Relaxed structures from a DFT study of Cu at the Σ3 (111)[1-10] symmetric tilt grain boundary in bcc W

They can include metastable forms and reference structures, such as a clean host or a free molecule. Learned potentials proposed many of the starting structures, and made any amorphous part.

A periodic cell (1 Cu and 120 W atoms), relaxed in r2SCAN with the first 20 atoms held:
121
Lattice="8.9633 0 0 4.4816 7.7624 0 0 0 28.1601" pbc="T T T"
W 0 0 0
W 4.482 0 0
W 2.241 3.881 0
W 6.722 3.881 0
W 4.482 2.587 1.243
W 8.963 2.587 1.243
W 6.722 6.469 1.243
W 11.204 6.469 1.243
W 2.241 1.294 1.998
W 6.722 1.294 1.998
W 4.482 5.175 1.998
W 8.963 5.175 1.998
W 2.241 1.294 26.162
W 6.722 1.294 26.162
W 4.482 5.175 26.162
W 8.963 5.175 26.162
W 4.482 2.587 26.917
W 8.963 2.587 26.917
W 6.722 6.469 26.917
W 11.204 6.469 26.917
W 0 0 2.885
W 2.24 3.881 2.886
W 6.723 3.881 2.887
W 8.963 7.762 2.886
W 4.482 2.586 3.844
W 8.963 2.586 3.847
W 6.722 6.468 3.847
W 11.204 6.468 3.847
W 2.239 1.291 4.724
W 6.724 1.291 4.724
W 4.482 5.175 4.724
W 8.963 5.173 4.727
W 2.24 3.879 5.629
W 6.724 3.878 5.629
W 4.482 7.76 5.631
W 8.964 7.758 5.629
W 4.482 2.586 6.544
W 8.964 2.586 6.56
W 6.723 6.466 6.56
W 11.204 6.466 6.56
W 2.235 1.288 7.458
W 6.728 1.288 7.458
W 4.481 5.179 7.458
W 8.963 5.173 7.463
W 6.729 3.884 8.377
W 11.197 3.884 8.377
W 4.482 7.761 8.384
W 8.963 7.753 8.377
W 4.482 2.585 9.22
W 8.963 2.581 9.298
W 6.719 6.468 9.298
W 11.207 6.468 9.298
W 2.224 1.281 10.172
W 6.739 1.281 10.172
W 4.482 5.191 10.172
W 8.963 5.172 10.189
W 6.736 3.885 11.113
W 11.19 3.885 11.113
W 8.963 7.742 11.114
W 4.482 7.758 11.164
W 4.482 2.584 11.783
W 8.963 2.584 12.057
W 6.724 6.463 12.056
W 11.203 6.463 12.056
W 2.259 1.299 12.818
W 6.705 1.299 12.819
W 4.483 5.15 12.819
W 8.964 5.17 12.827
Cu 4.481 2.579 14.08
W 6.769 3.905 14.08
W 11.156 3.905 14.08
W 8.962 7.701 14.08
W 4.481 7.758 14.08
W 2.256 1.299 15.341
W 6.703 1.299 15.341
W 4.479 5.15 15.341
W 8.961 5.17 15.333
W 8.962 2.584 16.103
W 6.723 6.463 16.103
W 11.201 6.463 16.103
W 4.48 2.584 16.377
W 6.735 3.885 17.047
W 11.189 3.885 17.047
W 8.962 7.742 17.046
W 4.48 7.759 16.995
W 2.223 1.281 17.987
W 6.738 1.281 17.988
W 4.48 5.191 17.988
W 8.962 5.172 17.971
W 4.481 2.585 18.94
W 8.962 2.581 18.862
W 6.718 6.468 18.862
W 11.206 6.468 18.862
W 6.728 3.884 19.783
W 11.196 3.884 19.783
W 4.481 7.761 19.775
W 8.962 7.753 19.783
W 2.235 1.288 20.701
W 6.727 1.288 20.702
W 4.481 5.179 20.702
W 8.963 5.173 20.697
W 4.481 2.586 21.616
W 8.962 2.586 21.6
W 6.722 6.466 21.6
W 11.202 6.466 21.6
W 2.239 3.878 22.531
W 6.723 3.879 22.531
W 4.481 7.76 22.529
W 8.962 7.758 22.531
W 2.238 1.291 23.436
W 6.724 1.291 23.436
W 4.481 5.175 23.436
W 8.963 5.173 23.432
W 4.481 2.587 24.316
W 8.963 2.586 24.313
W 6.722 6.468 24.313
W 11.204 6.468 24.312
W 0 0 25.275
W 2.24 3.881 25.274
W 6.723 3.881 25.273
W 8.963 7.762 25.274

A periodic cell (1 Cu and 119 W atoms), relaxed in r2SCAN with the first 20 atoms held:
120
Lattice="8.9633 0 0 4.4816 7.7624 0 0 0 28.1601" pbc="T T T"
W 0 0 0
W 4.482 0 0
W 2.241 3.881 0
W 6.722 3.881 0
W 4.482 2.587 1.243
W 8.963 2.587 1.243
W 6.722 6.469 1.243
W 11.204 6.469 1.243
W 2.241 1.294 1.998
W 6.722 1.294 1.998
W 4.482 5.175 1.998
W 8.963 5.175 1.998
W 2.241 1.294 26.162
W 6.722 1.294 26.162
W 4.482 5.175 26.162
W 8.963 5.175 26.162
W 4.482 2.587 26.917
W 8.963 2.587 26.917
W 6.722 6.469 26.917
W 11.204 6.469 26.917
W 2.241 3.88 2.911
W 6.723 3.88 2.91
W 4.482 7.761 2.911
W 8.964 7.761 2.911
W 4.483 2.586 3.867
W 8.963 2.586 3.867
W 6.723 6.466 3.867
W 11.205 6.466 3.869
W 2.241 1.291 4.763
W 6.723 1.291 4.766
W 4.483 5.172 4.766
W 8.963 5.172 4.766
W 2.242 3.876 5.674
W 6.724 3.877 5.675
W 4.483 7.759 5.673
W 8.964 7.758 5.674
W 4.485 2.586 6.61
W 8.963 2.586 6.61
W 6.724 6.463 6.61
W 11.206 6.465 6.607
W 2.242 1.29 7.502
W 6.723 1.288 7.515
W 4.481 5.172 7.515
W 8.966 5.172 7.515
W 2.242 3.882 8.449
W 4.479 7.757 8.449
W 8.969 7.757 8.449
W 6.724 3.877 8.456
W 4.478 2.58 9.358
W 8.97 2.58 9.358
W 6.724 6.47 9.358
W 11.206 6.464 9.378
W 2.243 1.288 10.202
W 6.724 1.286 10.254
W 4.482 5.171 10.253
W 8.967 5.171 10.253
W 0.037 0.013 11.231
W 4.449 0.013 11.232
W 2.243 3.835 11.233
W 6.725 3.875 11.192
W 11.206 6.461 12.132
W 4.471 2.573 12.171
W 8.979 2.572 12.17
W 6.725 6.476 12.173
Cu 2.244 1.286 12.699
W 6.725 1.294 12.842
W 4.491 5.164 12.84
W 8.959 5.163 12.841
W 2.24 3.869 14.091
W 6.722 3.874 14.106
W 4.487 7.761 14.089
W 8.957 7.761 14.09
W 2.238 1.289 15.133
W 6.719 1.275 15.306
W 4.468 5.175 15.305
W 8.969 5.176 15.305
W 4.455 2.568 16.011
W 8.984 2.568 16.009
W 6.72 6.491 16.01
W 11.202 6.462 16.067
W 0.007 0.001 16.944
W 4.469 0 16.945
W 2.238 3.865 16.944
W 6.72 3.876 16.956
W 2.238 1.289 17.875
W 6.72 1.295 17.912
W 4.484 5.168 17.912
W 8.956 5.168 17.912
W 4.473 2.58 18.802
W 8.967 2.58 18.802
W 6.72 6.472 18.802
W 11.202 6.465 18.805
W 2.239 3.877 19.708
W 6.72 3.879 19.71
W 4.482 7.762 19.708
W 8.96 7.761 19.708
W 2.239 1.291 20.639
W 6.721 1.291 20.647
W 4.48 5.172 20.647
W 8.961 5.172 20.647
W 4.479 2.585 21.55
W 8.962 2.585 21.55
W 6.721 6.466 21.55
W 11.202 6.466 21.555
W 2.24 3.877 22.486
W 6.721 3.877 22.487
W 4.481 7.759 22.487
W 8.961 7.759 22.487
W 2.24 1.291 23.394
W 6.721 1.292 23.395
W 4.481 5.172 23.396
W 8.962 5.172 23.396
W 4.481 2.586 24.292
W 8.963 2.586 24.292
W 6.722 6.467 24.292
W 11.203 6.467 24.291
W 0 -0.001 25.249
W 4.481 -0.001 25.249
W 2.24 3.88 25.249
W 6.722 3.88 25.25

A periodic cell (1 Cu and 120 W atoms), relaxed in r2SCAN with the first 20 atoms held:
121
Lattice="8.9633 0 0 4.4816 7.7624 0 0 0 28.1601" pbc="T T T"
W 0 0 0
W 4.482 0 0
W 2.241 3.881 0
W 6.722 3.881 0
W 4.482 2.587 1.243
W 8.963 2.587 1.243
W 6.722 6.469 1.243
W 11.204 6.469 1.243
W 2.241 1.294 1.998
W 6.722 1.294 1.998
W 4.482 5.175 1.998
W 8.963 5.175 1.998
W 2.241 1.294 26.162
W 6.722 1.294 26.162
W 4.482 5.175 26.162
W 8.963 5.175 26.162
W 4.482 2.587 26.917
W 8.963 2.587 26.917
W 6.722 6.469 26.917
W 11.204 6.469 26.917
W 6.725 3.881 2.888
W 11.203 3.881 2.888
W 4.482 7.761 2.89
W 8.964 7.759 2.888
W 4.482 2.586 3.837
W 8.964 2.586 3.852
W 6.724 6.466 3.852
W 11.204 6.466 3.851
W 2.24 1.289 4.73
W 6.725 1.289 4.73
W 4.482 5.173 4.73
W 8.964 5.171 4.735
W 6.731 3.88 5.637
W 11.198 3.88 5.637
W 4.483 7.758 5.639
W 8.965 7.75 5.637
W 4.483 2.583 6.516
W 8.965 2.58 6.572
W 6.723 6.465 6.572
W 11.207 6.465 6.572
W 2.225 1.278 7.459
W 6.742 1.277 7.459
W 4.483 5.191 7.458
W 8.965 5.17 7.485
W 6.736 3.882 8.392
W 11.194 3.882 8.392
W 8.965 7.743 8.393
W 4.484 7.756 8.422
W 4.483 2.582 9.081
W 8.965 2.581 9.324
W 6.725 6.46 9.324
W 11.206 6.46 9.324
W 2.259 1.294 10.187
W 6.709 1.294 10.187
W 4.484 5.148 10.189
W 8.965 5.166 10.207
W 6.734 3.876 11.19
W 11.199 3.875 11.19
W 8.966 7.742 11.189
W 4.484 7.754 11.188
Cu 4.487 2.573 11.392
W 8.965 2.587 12.089
W 6.734 6.453 12.088
W 11.198 6.453 12.089
W 2.24 1.281 12.796
W 6.728 1.281 12.796
W 4.484 5.17 12.798
W 8.966 5.165 12.853
W 4.482 2.579 13.669
W 4.483 7.751 14.12
W 6.767 3.896 14.174
W 11.161 3.897 14.174
W 8.965 7.702 14.174
W 2.207 1.265 15.325
W 6.757 1.265 15.325
W 4.482 5.204 15.327
W 8.963 5.165 15.368
W 8.964 2.571 16.131
W 6.717 6.463 16.13
W 11.21 6.463 16.13
W 4.482 2.578 16.195
W 6.729 3.877 17.042
W 11.198 3.877 17.042
W 8.963 7.747 17.042
W 4.482 7.754 17.028
W 2.244 1.288 17.975
W 6.72 1.288 17.975
W 4.482 5.163 17.975
W 8.964 5.168 17.989
W 4.482 2.581 18.903
W 8.963 2.58 18.866
W 6.722 6.463 18.866
W 11.205 6.463 18.866
W 2.239 3.878 19.779
W 6.725 3.878 19.779
W 4.482 7.758 19.771
W 8.964 7.755 19.779
W 2.236 1.285 20.697
W 6.728 1.285 20.697
W 4.482 5.176 20.698
W 8.964 5.17 20.7
W 4.482 2.583 21.598
W 8.963 2.582 21.599
W 6.721 6.465 21.599
W 11.205 6.465 21.599
W 2.241 3.875 22.525
W 6.722 3.875 22.525
W 4.482 7.758 22.526
W 8.963 7.758 22.526
W 2.241 1.29 23.434
W 6.722 1.29 23.433
W 4.482 5.172 23.433
W 8.963 5.172 23.432
W 4.482 2.586 24.317
W 8.963 2.585 24.311
W 6.722 6.466 24.311
W 11.204 6.466 24.311
W 2.24 3.88 25.273
W 6.723 3.88 25.273
W 4.481 7.761 25.271
W 8.963 7.761 25.274

A periodic cell (1 Cu and 119 W atoms), relaxed in r2SCAN with the first 20 atoms held:
120
Lattice="8.9633 0 0 4.4816 7.7624 0 0 0 28.1601" pbc="T T T"
W 0 0 0
W 4.482 0 0
W 2.241 3.881 0
W 6.722 3.881 0
W 4.482 2.587 1.243
W 8.963 2.587 1.243
W 6.722 6.469 1.243
W 11.204 6.469 1.243
W 2.241 1.294 1.998
W 6.722 1.294 1.998
W 4.482 5.175 1.998
W 8.963 5.175 1.998
W 2.241 1.294 26.162
W 6.722 1.294 26.162
W 4.482 5.175 26.162
W 8.963 5.175 26.162
W 4.482 2.587 26.917
W 8.963 2.587 26.917
W 6.722 6.469 26.917
W 11.204 6.469 26.917
W 2.24 3.881 2.901
W 6.724 3.881 2.901
W 4.482 7.761 2.904
W 8.964 7.76 2.901
W 4.483 2.586 3.86
W 8.964 2.586 3.863
W 6.724 6.467 3.863
W 11.205 6.467 3.863
W 2.244 1.291 4.749
W 6.722 1.291 4.749
W 4.483 5.17 4.75
W 8.965 5.172 4.753
W 2.242 3.878 5.663
W 6.725 3.878 5.663
W 4.484 7.759 5.662
W 8.965 7.757 5.663
W 4.484 2.584 6.594
W 8.966 2.581 6.592
W 6.723 6.466 6.592
W 11.208 6.466 6.593
W 2.24 1.288 7.497
W 6.728 1.288 7.497
W 4.484 5.174 7.497
W 8.965 5.171 7.499
W 2.243 3.878 8.426
W 6.726 3.877 8.426
W 4.484 7.759 8.442
W 8.966 7.758 8.426
W 4.485 2.582 9.318
W 8.966 2.582 9.34
W 6.725 6.463 9.339
W 11.208 6.463 9.339
W 2.269 1.302 10.224
W 6.7 1.302 10.225
W 4.485 5.141 10.225
W 8.966 5.169 10.21
W 6.733 3.878 11.201
W 11.2 3.878 11.2
W 8.967 7.748 11.199
W 4.485 7.756 11.196
Cu 4.485 2.58 12.057
W 8.967 2.568 12.078
W 6.714 6.468 12.076
W 11.219 6.468 12.077
W 2.26 1.295 12.82
W 6.711 1.294 12.821
W 4.485 5.15 12.82
W 8.967 5.169 12.839
W 4.483 0.004 14.046
W 2.252 3.866 14.051
W 6.713 3.866 14.05
W 4.483 7.752 14.087
W 2.229 1.276 15.303
W 6.732 1.275 15.304
W 4.48 5.174 15.303
W 8.961 5.162 15.321
W 4.481 2.575 16.047
W 8.962 2.578 16.076
W 6.724 6.455 16.074
W 11.2 6.455 16.074
W 2.241 3.869 16.965
W 6.719 3.869 16.965
W 4.481 7.752 16.969
W 8.962 7.753 16.965
W 2.24 1.284 17.928
W 6.721 1.284 17.928
W 4.481 5.165 17.927
W 8.963 5.166 17.939
W 4.481 2.579 18.81
W 8.962 2.58 18.819
W 6.722 6.46 18.819
W 11.203 6.46 18.819
W 2.241 3.874 19.73
W 6.721 3.874 19.729
W 4.481 7.756 19.73
W 8.963 7.756 19.73
W 2.241 1.287 20.658
W 6.721 1.287 20.659
W 4.481 5.167 20.658
W 8.963 5.168 20.66
W 4.481 2.581 21.564
W 8.963 2.581 21.566
W 6.722 6.462 21.566
W 11.203 6.462 21.566
W 2.241 3.875 22.497
W 6.721 3.875 22.497
W 4.481 7.756 22.496
W 8.963 7.757 22.497
W 2.241 1.289 23.407
W 6.722 1.289 23.406
W 4.481 5.17 23.407
W 8.963 5.17 23.407
W 4.481 2.584 24.297
W 8.963 2.584 24.296
W 6.722 6.466 24.296
W 11.204 6.466 24.296
W 2.24 3.88 25.256
W 6.722 3.88 25.256
W 4.481 7.761 25.255
W 8.963 7.761 25.256

A periodic cell (1 Cu and 119 W atoms), relaxed in r2SCAN with the first 20 atoms held:
120
Lattice="8.9633 0 0 4.4816 7.7624 0 0 0 28.1601" pbc="T T T"
W 0 0 0
W 4.482 0 0
W 2.241 3.881 0
W 6.722 3.881 0
W 4.482 2.587 1.243
W 8.963 2.587 1.243
W 6.722 6.469 1.243
W 11.204 6.469 1.243
W 2.241 1.294 1.998
W 6.722 1.294 1.998
W 4.482 5.175 1.998
W 8.963 5.175 1.998
W 2.241 1.294 26.162
W 6.722 1.294 26.162
W 4.482 5.175 26.162
W 8.963 5.175 26.162
W 4.482 2.587 26.917
W 8.963 2.587 26.917
W 6.722 6.469 26.917
W 11.204 6.469 26.917
W 0 -0.001 2.908
W 2.241 3.881 2.903
W 6.722 3.881 2.903
W 8.963 7.762 2.904
W 4.482 2.585 3.861
W 8.963 2.584 3.864
W 6.722 6.467 3.862
W 11.205 6.467 3.862
W 2.243 1.293 4.755
W 6.721 1.293 4.755
W 4.482 5.169 4.754
W 8.963 5.172 4.751
W 2.239 3.878 5.66
W 6.725 3.878 5.659
W 4.482 7.758 5.658
W 8.964 7.756 5.659
W 4.482 2.584 6.594
W 8.964 2.583 6.59
W 6.722 6.466 6.59
W 11.206 6.466 6.59
W 2.24 1.288 7.491
W 6.724 1.289 7.491
W 4.482 5.173 7.491
W 8.963 5.171 7.509
W 6.727 3.879 8.419
W 11.201 3.879 8.42
W 4.482 7.758 8.429
W 8.964 7.754 8.42
W 4.482 2.583 9.327
W 8.964 2.556 9.352
W 6.7 6.476 9.352
W 11.227 6.476 9.352
W 2.258 1.297 10.212
W 6.707 1.297 10.212
W 4.482 5.148 10.212
W 8.964 5.168 10.212
W 4.483 0.001 11.181
W 2.248 3.869 11.18
W 6.717 3.869 11.18
Cu 4.482 7.756 11.209
W 4.482 2.578 12.148
W 8.964 2.614 12.075
W 6.752 6.444 12.074
W 11.176 6.443 12.074
W 2.175 1.246 12.806
W 6.791 1.247 12.807
W 4.483 5.242 12.806
W 8.965 5.167 12.847
W 4.481 7.754 14.02
W 6.727 3.878 14.09
W 11.199 3.877 14.089
W 8.962 7.753 14.09
W 2.26 1.302 15.297
W 6.699 1.302 15.297
W 4.479 5.144 15.297
W 8.961 5.169 15.324
W 4.48 2.582 16.086
W 8.962 2.57 16.064
W 6.71 6.47 16.063
W 11.213 6.469 16.062
W 6.726 3.88 16.98
W 11.197 3.88 16.98
W 4.48 7.758 16.977
W 8.962 7.752 16.979
W 2.24 1.289 17.928
W 6.721 1.29 17.928
W 4.48 5.171 17.928
W 8.962 5.171 17.932
W 4.48 2.584 18.823
W 8.962 2.581 18.823
W 6.718 6.468 18.823
W 11.206 6.468 18.823
W 2.239 3.88 19.731
W 6.722 3.88 19.731
W 4.481 7.761 19.73
W 8.962 7.76 19.731
W 2.241 1.291 20.663
W 6.721 1.291 20.662
W 4.481 5.171 20.663
W 8.963 5.172 20.664
W 4.48 2.585 21.567
W 8.962 2.584 21.565
W 6.721 6.466 21.566
W 11.204 6.467 21.566
W 2.24 3.878 22.5
W 6.722 3.878 22.5
W 4.481 7.759 22.497
W 8.962 7.759 22.5
W 2.24 1.292 23.407
W 6.722 1.292 23.407
W 4.481 5.173 23.407
W 8.963 5.173 23.407
W 4.481 2.586 24.298
W 8.963 2.585 24.298
W 6.721 6.468 24.298
W 11.204 6.467 24.298
W 0 -0.001 25.255
W 2.24 3.881 25.257
W 6.722 3.881 25.256
W 8.963 7.762 25.256

A periodic cell (1 Cu and 119 W atoms), relaxed in r2SCAN with the first 20 atoms held:
120
Lattice="8.9633 0 0 4.4816 7.7624 0 0 0 28.1601" pbc="T T T"
W 0 0 0
W 4.482 0 0
W 2.241 3.881 0
W 6.722 3.881 0
W 4.482 2.587 1.243
W 8.963 2.587 1.243
W 6.722 6.469 1.243
W 11.204 6.469 1.243
W 2.241 1.294 1.998
W 6.722 1.294 1.998
W 4.482 5.175 1.998
W 8.963 5.175 1.998
W 2.241 1.294 26.162
W 6.722 1.294 26.162
W 4.482 5.175 26.162
W 8.963 5.175 26.162
W 4.482 2.587 26.917
W 8.963 2.587 26.917
W 6.722 6.469 26.917
W 11.204 6.469 26.917
W 0 -0.001 2.907
W 2.24 3.881 2.904
W 6.723 3.881 2.905
W 8.963 7.761 2.905
W 4.482 2.587 3.865
W 8.963 2.585 3.865
W 6.722 6.468 3.866
W 11.205 6.468 3.865
W 2.242 1.293 4.755
W 6.721 1.293 4.755
W 4.482 5.172 4.755
W 8.963 5.173 4.755
W 6.725 3.88 5.666
W 11.202 3.88 5.666
W 4.482 7.76 5.669
W 8.963 7.759 5.667
W 4.482 2.587 6.597
W 8.963 2.584 6.596
W 6.721 6.469 6.595
W 11.206 6.469 6.595
W 2.244 1.295 7.503
W 6.72 1.295 7.503
W 4.482 5.171 7.503
W 8.963 5.174 7.512
W 0 0 8.433
W 6.726 3.883 8.432
W 11.201 3.883 8.432
W 8.963 7.759 8.432
W 4.482 2.587 9.343
W 6.715 6.473 9.35
W 11.212 6.473 9.35
W 8.964 2.578 9.35
W 2.246 1.295 10.233
W 6.718 1.295 10.233
W 4.482 5.169 10.233
W 8.963 5.174 10.243
W 6.735 3.886 11.188
W 11.193 3.886 11.187
W 8.964 7.748 11.188
W 4.483 7.761 11.217
W 4.483 2.586 12.103
W 8.964 2.568 12.135
W 6.709 6.474 12.136
W 11.218 6.475 12.136
W 2.272 1.31 12.831
W 6.693 1.309 12.831
W 4.482 5.138 12.83
W 8.965 5.173 12.846
W 6.729 3.884 14.081
W 11.195 3.884 14.079
Cu 4.48 7.76 14.08
W 8.962 7.751 14.08
W 2.267 1.31 15.329
W 6.688 1.31 15.329
W 4.478 5.139 15.329
W 8.959 5.173 15.313
W 8.96 2.569 16.025
W 6.705 6.475 16.025
W 11.214 6.475 16.024
W 4.478 2.586 16.057
W 13.441 7.762 16.943
W 6.731 3.887 16.973
W 11.189 3.887 16.972
W 8.96 7.748 16.972
W 2.243 1.295 17.927
W 6.715 1.295 17.927
W 4.479 5.17 17.927
W 8.96 5.174 17.917
W 4.479 2.587 18.817
W 8.961 2.579 18.81
W 6.712 6.473 18.81
W 11.209 6.473 18.81
W 8.961 0.001 19.727
W 6.723 3.884 19.728
W 11.199 3.884 19.728
W 8.961 7.759 19.728
W 8.961 5.174 20.648
W 2.242 1.296 20.657
W 6.718 1.296 20.657
W 4.48 5.171 20.657
W 4.48 2.587 21.563
W 8.961 2.584 21.564
W 6.719 6.469 21.565
W 11.204 6.469 21.565
W 6.723 3.88 22.494
W 11.201 3.88 22.494
W 4.48 7.761 22.491
W 8.962 7.759 22.493
W 2.241 1.293 23.405
W 6.72 1.293 23.405
W 4.48 5.172 23.405
W 8.962 5.173 23.405
W 4.481 2.587 24.295
W 8.963 2.585 24.295
W 6.721 6.469 24.294
W 11.204 6.468 24.294
W -0.001 -0.001 25.253
W 6.723 3.881 25.255
W 11.203 3.881 25.255
W 8.963 7.761 25.255

A slab (1 Cu and 119 W atoms), relaxed in r2SCAN with the first 20 atoms held:
120
Lattice="8.9633 0 0 4.4816 7.7624 0 0 0 39.32" pbc="T T F"
W 2.237 1.299 18.134
W 6.719 1.299 18.134
W 4.478 5.181 18.134
W 8.96 5.181 18.134
W 4.478 2.593 18.867
W 8.96 2.593 18.867
W 6.719 6.474 18.867
W 11.2 6.474 18.867
W 4.478 0.006 20.116
W 8.959 0.006 20.116
W 6.719 3.887 20.116
W 11.2 3.887 20.116
W 4.478 2.593 21.348
W 8.96 2.593 21.348
W 6.719 6.474 21.348
W 11.2 6.474 21.348
W 2.237 1.299 22.105
W 6.719 1.299 22.105
W 4.478 5.181 22.105
W 8.96 5.181 22.105
Cu 8.959 0.002 6.523
W 6.736 3.892 6.476
W 11.181 3.892 6.476
W 8.959 7.739 6.474
W 2.266 1.312 7.22
W 6.688 1.312 7.22
W 4.477 5.143 7.22
W 8.959 5.177 7.209
W 8.959 2.567 7.949
W 6.699 6.481 7.95
W 11.219 6.481 7.95
W 4.477 2.587 8.014
W 8.959 0.001 8.989
W 6.731 3.891 8.966
W 11.187 3.891 8.966
W 8.959 7.75 8.965
W 2.233 1.294 9.848
W 6.722 1.294 9.848
W 4.477 5.181 9.848
W 8.959 5.178 9.856
W 4.477 2.591 10.79
W 8.959 2.594 10.794
W 6.721 6.472 10.795
W 11.197 6.472 10.795
W 4.477 0.006 11.713
W 8.959 0.005 11.705
W 6.717 3.885 11.713
W 11.201 3.885 11.714
W 2.239 1.299 12.634
W 6.716 1.299 12.634
W 4.478 5.175 12.633
W 8.959 5.178 12.633
W 4.478 2.592 13.531
W 8.959 2.587 13.53
W 6.714 6.475 13.531
W 11.204 6.475 13.531
W 4.478 0.002 14.46
W 8.959 0.004 14.461
W 6.719 3.886 14.461
W 11.2 3.885 14.461
W 2.237 1.298 15.368
W 6.718 1.298 15.368
W 4.478 5.178 15.367
W 8.959 5.178 15.366
W 4.478 2.592 16.257
W 8.96 2.592 16.258
W 6.719 6.473 16.257
W 11.2 6.474 16.257
W 4.478 0.004 17.217
W 8.96 0.005 17.216
W 6.719 3.887 17.218
W 11.2 3.887 17.218
W 4.478 0.006 23.01
W 8.959 0.006 23.009
W 6.719 3.887 23.009
W 11.2 3.887 23.01
W 4.478 2.593 23.971
W 8.959 2.593 23.971
W 6.718 6.474 23.971
W 11.2 6.474 23.971
W 2.236 1.299 24.852
W 6.718 1.299 24.852
W 4.477 5.18 24.852
W 8.959 5.18 24.852
W 4.477 0.005 25.767
W 8.959 0.005 25.767
W 6.718 3.886 25.767
W 11.199 3.886 25.767
W 4.477 2.593 26.68
W 8.959 2.593 26.68
W 6.718 6.474 26.68
W 11.199 6.474 26.68
W 2.236 1.3 27.598
W 6.717 1.3 27.598
W 4.477 5.181 27.598
W 8.958 5.181 27.598
W 4.477 0.006 28.522
W 8.958 0.006 28.522
W 6.717 3.888 28.522
W 11.199 3.888 28.522
W 4.476 2.593 29.454
W 8.958 2.593 29.454
W 6.717 6.474 29.454
W 11.199 6.474 29.454
W 2.236 1.298 30.335
W 6.717 1.298 30.335
W 4.476 5.18 30.334
W 8.958 5.18 30.335
W 4.476 0.005 31.384
W 8.958 0.005 31.384
W 6.717 3.886 31.384
W 11.199 3.886 31.384
W 4.476 2.592 32.097
W 8.958 2.592 32.097
W 6.717 6.473 32.097
W 11.199 6.473 32.097
W 2.235 1.298 32.826
W 6.717 1.298 32.826
W 4.476 5.179 32.826
W 8.958 5.179 32.826

A slab (1 Cu and 120 W atoms), relaxed in r2SCAN with the first 20 atoms held:
121
Lattice="8.9633 0 0 4.4816 7.7624 0 0 0 39.32" pbc="T T F"
W 2.237 1.299 18.134
W 6.719 1.299 18.134
W 4.478 5.181 18.134
W 8.96 5.181 18.134
W 4.478 2.593 18.867
W 8.96 2.593 18.867
W 6.719 6.474 18.867
W 11.2 6.474 18.867
W 4.478 0.006 20.116
W 8.959 0.006 20.116
W 6.719 3.887 20.116
W 11.2 3.887 20.116
W 4.478 2.593 21.348
W 8.96 2.593 21.348
W 6.719 6.474 21.348
W 11.2 6.474 21.348
W 2.237 1.299 22.105
W 6.719 1.299 22.105
W 4.478 5.181 22.105
W 8.96 5.181 22.105
W 6.718 3.879 6.488
W 11.2 3.879 6.488
W 8.959 7.76 6.488
W 13.44 7.76 6.488
W 2.236 1.293 7.21
W 6.718 1.293 7.21
W 4.477 5.174 7.21
W 8.959 5.174 7.21
W 4.477 2.587 7.91
W 8.959 2.587 7.91
W 6.718 6.468 7.91
W 11.2 6.468 7.91
W 4.477 0 8.975
W 8.959 0 8.975
W 6.718 3.881 8.975
W 11.2 3.881 8.975
W 2.237 1.295 9.851
W 6.718 1.295 9.851
W 4.477 5.176 9.851
W 8.959 5.176 9.851
W 4.478 2.591 10.794
W 8.959 2.591 10.794
W 6.718 6.472 10.794
W 11.2 6.472 10.794
W 4.478 0.004 11.71
W 8.959 0.004 11.71
W 6.718 3.885 11.71
W 11.2 3.885 11.71
W 2.237 1.296 12.636
W 6.718 1.296 12.636
W 4.478 5.177 12.636
W 8.959 5.177 12.636
W 4.478 2.591 13.528
W 8.959 2.591 13.528
W 6.718 6.472 13.528
W 11.2 6.472 13.528
W 4.478 0.003 14.459
W 8.959 0.003 14.459
W 6.719 3.884 14.459
W 11.2 3.884 14.459
W 2.237 1.298 15.363
W 6.719 1.298 15.364
W 4.478 5.179 15.363
W 8.96 5.179 15.363
W 4.478 2.592 16.259
W 8.96 2.592 16.259
W 6.719 6.473 16.259
W 11.2 6.473 16.259
W 4.478 0.005 17.217
W 8.96 0.005 17.217
W 6.719 3.886 17.217
W 11.201 3.886 17.217
W 4.478 0.006 23.007
W 8.959 0.005 23.01
W 6.719 3.887 23.01
W 11.2 3.887 23.01
W 4.478 2.594 23.97
W 8.959 2.592 23.97
W 6.717 6.473 23.97
W 11.201 6.473 23.97
W 2.237 1.298 24.853
W 6.718 1.298 24.853
W 4.477 5.179 24.856
W 8.959 5.18 24.853
W 4.477 0.004 25.761
W 8.959 0.006 25.767
W 6.719 3.884 25.767
W 11.198 3.884 25.767
W 4.477 2.593 26.685
W 8.958 2.592 26.682
W 6.716 6.472 26.685
W 11.2 6.472 26.685
W 2.236 1.299 27.601
W 6.717 1.299 27.601
W 4.476 5.18 27.598
W 8.958 5.18 27.601
W 4.476 0.005 28.498
W 8.958 0.005 28.528
W 6.716 3.886 28.529
W 11.2 3.886 28.529
W 4.476 2.605 29.448
W 8.958 2.592 29.447
W 6.706 6.467 29.448
W 11.21 6.467 29.448
W 2.235 1.297 30.347
W 6.717 1.297 30.347
W 8.958 5.178 30.347
W 4.476 5.178 30.36
W 4.476 0.003 31.231
W 6.711 3.888 31.396
W 11.204 3.888 31.396
W 13.439 7.757 31.393
W 4.476 2.562 32.13
W 8.958 2.59 32.1
W 6.74 6.485 32.131
W 11.175 6.485 32.131
W 2.208 1.312 32.866
W 6.744 1.312 32.866
W 8.958 5.147 32.864
W 4.476 5.176 32.852
Cu 4.476 0.001 33.668
